Computed values

Crystal & Case & Method & Remark & Result \\
\hline
Ge(100)-(2×1), with one H on each dimer atom & reaction B2H6 → B2H5* + H* (with further changes of bonds), 1.28 nm² cell & r2SCAN+rVV10 & other bonds change too & newly formed B-Ge bond length in the product 2.07 Å; newly formed H-Ge bond length in the product 1.53 Å \\
Si0.5Ge0.5(100)(2×1) at 1 ML H coverage (one H on each dimer atom) & reaction B2H6 → B2H5* + H* (opening one of the surface's Si-Ge bonds), 1.22 nm² cell & r2SCAN+rVV10 & one random arrangement of the alloy & newly formed B-Ge bond length in the product 2.07 Å; newly formed H-Si bond length in the product 1.49 Å \\